Computed values

compound	symmetry	method	remark	formation energy [eV per atom]
Co$_{2}$Fe$_{3}$Mn$_{3}$	P-4m2	GGA-PBEsol	doubtful	0.06
ordered ZrSn$_{0.5}$Si$_{0.5}$O$_{4}$	I-4m2	RPBE	doubtful: it includes the strain energy of another functional's geometry	-2.49